Computed values

Experiment gives SiAs2 (Pbam) a density of 4.3 g/cm³.
Task: estimate the r2SCAN+rVV10 result for SiAs2 (I-4).
Answer: density 4.47 g cm⁻³, crystal binding energy relative to isolated atoms 3.62 eV/atom and density of states at the Fermi level 0.223 per eV per atom

Q: What does PBE give for Cs3BO3 (P63/m)?
A: The density is 3.52 g cm⁻³, the energy relative to the most stable decomposition products is -109 meV atom⁻¹ and the crystal binding energy relative to isolated atoms is 4.41 eV/atom.

Q: What does r2SCAN give for hexagonal Cs₆AuO₂I (P-6m2, #187)?
A: The density is 4.83 g cm⁻³, the energy relative to the most stable decomposition products is 2 meV atom⁻¹ and the crystal binding energy relative to isolated atoms is 2.59 eV/atom.

Task: estimate the PBE result for trigonal Rh₂Ir₃Si₃ (P-3m1, #164) (ISPIN = 1).
Answer: density 12.54 g cm⁻³, crystal binding energy relative to isolated atoms 6.51 eV/atom and density of states at the Fermi level 0.43 per eV per atom

Task: estimate the r2SCAN result for La2TiAl3 (R-3m).
Answer: density 4.88 g cm⁻³, energy relative to the most stable decomposition products 25 meV atom⁻¹, crystal binding energy relative to isolated atoms 4.32 eV/atom and density of states at the Fermi level 0.13 per eV per atom

Task: estimate the r2SCAN+rVV10 result for tetragonal BaFe₂Se₄ (I-4, #82).
Answer: density 4.62 g cm⁻³ and crystal binding energy relative to isolated atoms 4.18 eV/atom

Task: estimate the r2SCAN result for hexagonal LaAuCd (P-62m, #189).
Answer: density 9.84 g cm⁻³, energy relative to the most stable decomposition products -44 meV atom⁻¹, crystal binding energy relative to isolated atoms 3.54 eV/atom and density of states at the Fermi level 0.82 per eV per atom

Q: What does r2SCAN+rVV10 give for trigonal Li₃Gd₅Pt₃Te₉ (P31m, #157)?
A: The density is 7.50 g cm⁻³, the energy relative to the most stable decomposition products is 78 meV atom⁻¹ and the crystal binding energy relative to isolated atoms is 4.63 eV/atom.

Task: estimate the r2SCAN result for rhombohedral Hf₃Os₅Ga₂ (R-3m, #166).
Answer: density 17.10 g cm⁻³, energy relative to the most stable decomposition products 109 meV atom⁻¹, crystal binding energy relative to isolated atoms 6.97 eV/atom and density of states at the Fermi level 0.57 per eV per atom

Experimentally, Fe2(V2O8)(H2O)2 (schubnelite, P-1) has a density of 3.28 g/cm³.
Q: What does r2SCAN+U give for monoclinic FeVO₄·H₂O (C2/c, #15)?
A: The density is 3.20 g cm⁻³ and the energy relative to the most stable decomposition products is 24 meV atom⁻¹.

Q: What does r2SCAN+rVV10 give for orthorhombic KBeF₃ (Pbcm, #57)?
A: The density is 2.77 g cm⁻³, the energy relative to the most stable decomposition products is 1 meV atom⁻¹ and the crystal binding energy relative to isolated atoms is 4.90 eV/atom.

Q: What does PBE give for Na2BeO2 (Ibam)?
A: The density is 2.73 g cm⁻³, the energy relative to the most stable decomposition products is 17 meV atom⁻¹ and the crystal binding energy relative to isolated atoms is 4.30 eV/atom.

Q: What does r2SCAN+U+rVV10 give for rhombohedral MnInGaO₄ (R3m, #160)?
A: The density is 6.01 g cm⁻³ and the energy relative to the most stable decomposition products is 25 meV atom⁻¹.

Task: estimate the r2SCAN result for cubic MgHfF₆ (Fm-3m, #225).
Answer: density 4.21 g cm⁻³, energy relative to the most stable decomposition products -12 meV atom⁻¹ and crystal binding energy relative to isolated atoms 5.67 eV/atom

Task: estimate the r2SCAN+rVV10 result for CuNiF6 (R-3).
Answer: density 4.67 g cm⁻³, energy relative to the most stable decomposition products 19 meV atom⁻¹, crystal binding energy relative to isolated atoms 3.62 eV/atom and density of states at the Fermi level 0.33 per eV per atom

Task: estimate the r2SCAN result for hexagonal Zr₅Pt₃Cu (P6₃/mcm, #193).
Answer: density 10.79 g cm⁻³, energy relative to the most stable decomposition products 81 meV atom⁻¹, crystal binding energy relative to isolated atoms 6.26 eV/atom and density of states at the Fermi level 0.93 per eV per atom